First-principles data

We ran DFT (PBEsol) on Mg2AgAlSe4 (space group I-42m) and found that its calculated lowest direct band-gap energy E_dir is 1.732 eV.